Calculated properties

We ran LDA on a (100) slab of tetragonal Al3PAs2 (I-4m2, No. 119) (film thickness 9.9 Å) and found that its ionization potential is 5.59 eV.

We ran PBE+D3(BJ) on a sheet of monoclinic As2Te3 (C2/m, No. 12) (2-layer slab) and found that its ionization potential is 4.69 eV.

We ran PW91 on the (010) surface of Mg2STe (Cm) (8.7 Å film) and found that its ionization potential is 5.81 eV.

When a (0001) film of SiO2 (t ≈ 7 Å, outermost O atoms replaced with S) is calculated with LAK, the ionization potential is 7.55 eV.

We ran PBE on a (110) slab of tetragonal SiS2 (film thickness 6.0 Å) and found that its ionization potential is 6.75 eV.

When a (001) slab of monoclinic HfSnO4 (P2/c, No. 13) (film thickness 5.3 Å) is calculated with HSE06@PBE, the ionization potential is 7.26 eV.

When a (001) slab of cubic LuN (Fm-3m, No. 225) (film thickness 14.3 Å) is calculated with PBE, the ionization potential is 3.34 eV.

We ran PBEsol on the (110) surface of HfZrO4 (I41/a) (3.6 Å film) and found that its ionization potential is 6.14 eV.

When a (010) slab of cotunnite-type BaH2 (film thickness 6.2 Å) is calculated with optB88-vdW, the ionization potential is 3.83 eV.

When the (11-20) surface of SnSi2Ge3 (P3m1) (8.1 Å film, hydrogen-capped) is calculated with PBE, the ionization potential is 4.54 eV.

When a (11-20) slab of rhombohedral Zn2PI (R3m, No. 160) (film thickness 6.0 Å) is calculated with PBEsol, the ionization potential is 5.63 eV.

We ran PBE+D3 on a (110) slab of rock-salt NaCl (Fm-3m, No. 225) (film thickness 6.0 Å) and found that its ionization potential is 6.09 eV. Experimentally, NaCl (Fm-3m) has an ionisation energy of 9 eV.